Simulation summary

amorphous Si3N4 with 4.3 NH2 and 4.3 NH per nm², reaction N-H* + HfCl4 → N-HfCl3* + HCl at a full inhibitor layer of methanesulfonic acid (bound by MeSO3H + NH2* → CH3SO3* + NH3; 3.4 per nm²), less one molecule per cell,, 1.16 nm² cell by optB88-vdW//r2SCAN+rVV10 (remark: not checked against measurements; an unconfirmed saddle; its edge-sharing tetrahedra may be unusually reactive; one patch of a glass that a learned potential made; the slab has a lower form) -> apparent activation energy relative to the separated reactants 0.01 eV, activation energy from the adsorbed state 1.24 eV, shift of the transition-state energy by the inhibitor, inhibited less uninhibited surface, each at its best site 1.23 eV